Crystal, Space group, Theory, Result
AuIn₆Bi₂, "P2/m, #10", r2SCAN+rVV10, electric field gradient (EFG) V_zz at gold nuclei -1.65 ×10²¹ V/m²; electric field gradient asymmetry η at the gold nucleus 0.81; absolute value of the nuclear quadrupole coupling constant of gold 21.8 MHz; position of the highest-frequency peak in the gold NQR spectrum 12.0 MHz
Ca3IrSn3, C2/m, r2SCAN, electric field gradient (EFG) V_zz at iridium nuclei 15.3 ×10²¹ V/m²; electric field gradient asymmetry η at the iridium nucleus 0.54; absolute value of the nuclear quadrupole coupling constant of iridium 301 MHz; position of the highest-frequency peak in the iridium NQR spectrum 158 MHz
YMg₄Pt₂, "P4₂/mnm, #136", r2SCAN, electric field gradient (EFG) V_zz at platinum nuclei 13.0 ×10²¹ V/m²; electric field gradient asymmetry η at the platinum nucleus 0.58
Sr2Cu3Au, Fmmm, r2SCAN, electric field gradient (EFG) V_zz at gold nuclei 23.5 ×10²¹ V/m²; electric field gradient asymmetry η at the gold nucleus 0.01; absolute value of the nuclear quadrupole coupling constant of gold 310 MHz; position of the highest-frequency peak in the gold NQR spectrum 155 MHz
Mg₃NiPt₂, "Cmmm, #65", r2SCAN, electric field gradient (EFG) V_zz at platinum nuclei 17.5 ×10²¹ V/m²; electric field gradient asymmetry η at the platinum nucleus 0.03
double perovskite Ca₂ScOsO₆, -, r2SCAN, electric field gradient (EFG) V_zz at osmium nuclei -2.14 ×10²¹ V/m²; electric field gradient asymmetry η at the osmium nucleus 0.35; absolute value of the nuclear quadrupole coupling constant of osmium 44.5 MHz; position of the highest-frequency peak in the osmium NQR spectrum 22.7 MHz
cubic Laves phase ThOs₂, -, r2SCAN, electric field gradient (EFG) V_zz at osmium nuclei -26.7 ×10²¹ V/m²; electric field gradient asymmetry η at the osmium nucleus 0.00; absolute value of the nuclear quadrupole coupling constant of osmium 556 MHz; position of the highest-frequency peak in the osmium NQR spectrum 278 MHz
Cu₂PtSi, "Imm2, #44", r2SCAN, electric field gradient (EFG) V_zz at platinum nuclei -2.99 ×10²¹ V/m²; electric field gradient asymmetry η at the platinum nucleus 0.92; electric field gradient asymmetry η at the silicon nucleus 0.43
Sr₂RhAu₃Sn₄, "P-4m2, #115", r2SCAN, electric field gradient (EFG) V_zz at rhodium nuclei 0.52 ×10²¹ V/m²
LaNiAuAl₅, "Imm2, #44", r2SCAN, electric field gradient (EFG) V_zz at gold nuclei 4.49 ×10²¹ V/m²; electric field gradient asymmetry η at the gold nucleus 0.14; absolute value of the nuclear quadrupole coupling constant of gold 59.3 MHz; position of the highest-frequency peak in the gold NQR spectrum 29.8 MHz
Ba₃Pt₂In₉, "Immm, #71", r2SCAN, electric field gradient (EFG) V_zz at platinum nuclei 11.5 ×10²¹ V/m²; electric field gradient asymmetry η at the platinum nucleus 0.23
Y6Ir2AuTe3, C2/m, r2SCAN+rVV10, electric field gradient (EFG) V_zz at iridium nuclei 7.38 ×10²¹ V/m²; electric field gradient asymmetry η at the iridium nucleus 0.11; absolute value of the nuclear quadrupole coupling constant of iridium 146 MHz; position of the highest-frequency peak in the iridium NQR spectrum 72.9 MHz; electric field gradient (EFG) V_zz at gold nuclei 22.3 ×10²¹ V/m²; electric field gradient asymmetry η at the gold nucleus 0.08
SrMgPt₂Sn, "I-4m2, #119", r2SCAN, electric field gradient (EFG) V_zz at platinum nuclei -20.6 ×10²¹ V/m²; electric field gradient asymmetry η at the platinum nucleus 0.98
MnPt₂Cu, "P4/mmm, #123", r2SCAN, electric field gradient (EFG) V_zz at platinum nuclei 10.7 ×10²¹ V/m²; electric field gradient asymmetry η at the platinum nucleus 0.35
Zr₄AuInC₂, "P-6m2, #187", r2SCAN, electric field gradient (EFG) V_zz at carbon nuclei 0.11 ×10²¹ V/m²
TaNi₂Au, "I-4m2, #119", r2SCAN, electric field gradient (EFG) V_zz at tantalum nuclei 7.69 ×10²¹ V/m²; absolute value of the nuclear quadrupole coupling constant of tantalum 589 MHz; position of the highest-frequency peak in the tantalum NQR spectrum 126 MHz; electric field gradient (EFG) V_zz at gold nuclei -8.74 ×10²¹ V/m²; electric field gradient asymmetry η at the gold nucleus 0.00
Sr₃PtBi₃, "C2/m, #12", r2SCAN+rVV10, electric field gradient (EFG) V_zz at platinum nuclei 13.8 ×10²¹ V/m²; electric field gradient asymmetry η at the platinum nucleus 0.19
La₂Au₂Ga₃, "C2/m, #12", r2SCAN, electric field gradient (EFG) V_zz at gold nuclei 9.93 ×10²¹ V/m²; electric field gradient asymmetry η at the gold nucleus 0.60
Ba2FeIr3O12, R-3m, r2SCAN, electric field gradient (EFG) V_zz at iridium nuclei -22.4 ×10²¹ V/m²; electric field gradient asymmetry η at the iridium nucleus 0.71; absolute value of the nuclear quadrupole coupling constant of iridium 442 MHz; position of the highest-frequency peak in the iridium NQR spectrum 239 MHz
Ir2HfGa, I4/mmm, r2SCAN, electric field gradient (EFG) V_zz at iridium nuclei 13.5 ×10²¹ V/m²; electric field gradient asymmetry η at the iridium nucleus 0.00; absolute value of the nuclear quadrupole coupling constant of iridium 266 MHz; position of the highest-frequency peak in the iridium NQR spectrum 133 MHz; electric field gradient (EFG) V_zz at hafnium nuclei -6.22 ×10²¹ V/m²
Y₃Mg₂Pt₃, "P6₃/mcm, #193", r2SCAN, electric field gradient (EFG) V_zz at platinum nuclei 15.7 ×10²¹ V/m²; electric field gradient asymmetry η at the platinum nucleus 0.17
ZrNi₂Pt, "P4/mmm, #123", r2SCAN, electric field gradient (EFG) V_zz at platinum nuclei -12.5 ×10²¹ V/m²; electric field gradient asymmetry η at the platinum nucleus 0.00
Mg₁₆AuAl₁₂, "Cm, #8", r2SCAN, electric field gradient (EFG) V_zz at gold nuclei -11.5 ×10²¹ V/m²; electric field gradient asymmetry η at the gold nucleus 0.90; absolute value of the nuclear quadrupole coupling constant of gold 152 MHz; position of the highest-frequency peak in the gold NQR spectrum 85.7 MHz
HgGa₂SeS₃, "P1, #1", r2SCAN, electric field gradient (EFG) V_zz at mercury nuclei 7.99 ×10²¹ V/m²; electric field gradient asymmetry η at the mercury nucleus 0.54; absolute value of the nuclear quadrupole coupling constant of mercury 74.8 MHz; position of the highest-frequency peak in the mercury NQR spectrum 39.2 MHz